Computed values

ScZrMn3Co (space group Cm) (double counting: fixed, bands: pbesol, kelvin: 600) was studied in PBEsol+DMFT at 600 K with a fixed double counting, paramagnetic, where its paramagnetic DMFT band gap equals 0.0 eV, its DFT+DMFT mass enhancement factor equals 3.09, its DMFT electronic specific heat coefficient per formula unit equals 112.6 mJ/(mol K²), its DMFT local moment m_loc on long timescales equals 1.90 μB and its DMFT local moment μ_loc (instantaneous) equals 2.71 μB.

hexagonal Mn3Ti3GeSi2 (space group P-6) was studied in r²SCAN+DMFT at 600 K with a fixed double counting, paramagnetic, where its paramagnetic DMFT band gap equals 0.0 eV, its max. local √⟨m_z²⟩ (DMFT) equals 2.16 μB and its largest screened local moment along one axis from paramagnetic DMFT equals 0.94 μB.

orthorhombic NiCoMn3B5 (space group Cmcm) (double counting: fixed, bands: r2scan, kelvin: 600) was studied in r²SCAN+DMFT at 600 K with a fixed double counting, paramagnetic, where its paramagnetic DMFT band gap equals 0.0 eV, its largest screened local moment along one axis from paramagnetic DMFT equals 1.17 μB and its max. local √⟨m_z²⟩ (DMFT) equals 2.17 μB.

monoclinic V2Hf2C3 (space group C2/m) was studied in PBEsol+DMFT at 600 K with a fixed double counting, paramagnetic, where its paramagnetic DMFT band gap equals 0.0 eV, its DFT+DMFT mass enhancement factor equals 1.16, its DMFT electronic specific heat coefficient per formula unit equals 8.2 mJ/(mol K²), its max. local √⟨m_z²⟩ (DMFT) equals 1.74 μB and its largest screened local moment along one axis from paramagnetic DMFT equals 0.14 μB.

Within r²SCAN+DMFT at 600 K with a fixed double counting, paramagnetic, Mn2MoSi (space group Fm-3m) (double counting: fixed, bands: r2scan, kelvin: 600) is found to have a paramagnetic DMFT band gap of 0.0 eV, a DFT+DMFT mass enhancement factor of 1.23, a DMFT electronic specific heat coefficient per formula unit of 4.4 mJ/(mol K²), a largest screened local moment along one axis from paramagnetic DMFT of 0.12 μB and a max. local √⟨m_z²⟩ (DMFT) of 1.74 μB.

Within PBEsol+DMFT at 600 K with a fixed double counting, paramagnetic, monoclinic Pd5Tc (space group C2/m) (double counting: fixed, bands: pbesol, kelvin: 600) is found to have a paramagnetic DMFT band gap of 0.0 eV, a DFT+DMFT mass enhancement factor of 1.48, a DMFT electronic specific heat coefficient per formula unit of 23.5 mJ/(mol K²), a largest screened local moment along one axis from paramagnetic DMFT of 1.06 μB and a max. local √⟨m_z²⟩ (DMFT) of 2.14 μB.

BaVO3 (space group P63/mmc) (double counting: fixed, bands: r2scan, kelvin: 600) was studied in r²SCAN+DMFT at 600 K with a fixed double counting, paramagnetic, where its paramagnetic DMFT band gap equals 0.0 eV, its largest screened local moment along one axis from paramagnetic DMFT equals 0.54 μB and its max. local √⟨m_z²⟩ (DMFT) equals 1.61 μB.

Y3Fe4Rh2Ge2Si4 (space group I4/mmm) (double counting: fixed, bands: pbesol, kelvin: 600) was studied in PBEsol+DMFT at 600 K with a fixed double counting, paramagnetic, where its paramagnetic DMFT band gap equals 0.0 eV, its DFT+DMFT mass enhancement factor equals 2.70, its DMFT electronic specific heat coefficient per formula unit equals 101.0 mJ/(mol K²), its largest screened local moment along one axis from paramagnetic DMFT equals 1.40 μB and its max. local √⟨m_z²⟩ (DMFT) equals 2.15 μB.